r2SCAN + spin-orbit coupling gives FeHfSn in P-62m, hexagonal an orbital moment of Hf for c-axis magnetisation of -0.011 μB and a Hf orbital magnetic moment (spin quantization axis along [120]) of -0.005 μB.
DFT-r2SCAN gives Sc4MgIr2Zn in R-3m an electric field gradient Vzz at Ir of -1.78 ×10²¹ V/m² and an electric field gradient asymmetry η at the iridium nucleus of 0.00.
DFT-r2SCAN predicts that IrPd₂Sc₃Sn₃ in P-62m, hexagonal has an electric field gradient Vzz at Ir of 26.5 ×10²¹ V/m² and an electric field gradient asymmetry η at the iridium nucleus of 0.00.
r2SCAN shifted to the HSE06 gap predicts that Ba₃InO₉Rh₂ in P6₃/mmc, hexagonal has a n(E ⊥ c) at 589 nm of 2.22 and a n (E ∥ c, λ = 589 nm) of 0.27.
DD-RSH-CAM gives a Sb-for-Ge substitution in olivine-type Ca₂GeO₄ an E(+/0) - E_VBM of 5.26 eV, a donor ionization energy (+/0) of 2.45 eV, an acceptor ionization energy (0/-) of 5.65 eV and an E_CBM - E(0/-) of 2.06 eV.
HSE06 + spin-orbit coupling predicts that free holes in ordered W₀.₇₅Mo₀.₂₅SeS in P-6m2, hexagonal has a (S²σ/τ)_max at T = 600 K of 8.6 ×10¹⁰ W/(m K² s) and a (S²σ/τ)_max at T = 900 K of 19 ×10¹⁰ W/(m K² s).
DFT-r2SCAN predicts that CuAu2Zn3 in Cmmm has an electric field gradient Vzz at Au of 7.74 ×10²¹ V/m² and an electric field gradient asymmetry η at the gold nucleus of 0.04.
DFT-r2SCAN predicts that BeSeO₃·H₂O in P2₁2₁2₁, orthorhombic (at T = 300 K) has a percent 4-phonon contribution to τ⁻¹ of heat-carrying phonons of 7 and a wave-like tunneling share of κL in percent of 14.